Compound & Case & Functional & Remark & ¹⁷O quadrupolar coupling constant C_Q [MHz] \\
\hline
a-InGaZnO4 (low density, 5.53 g/cc) & O atom (bonded to 1 In, 1 Ga and 1 Zn; 3.53 Å from the defect) at an O vacancy (charge +2; the missing O was bonded to 2 In, 1 Ga and 1 Zn; nearest metals Zn at 2.2 Å, In at 2.5 Å, In at 2.6 Å, Ga at 3.0 Å and Ga at 3.3 Å) & HSE06 on r²SCAN geometries & such values missed their lab check; a learned potential made the glass; includes a lasting rearrangement of the glass & 5.78 \\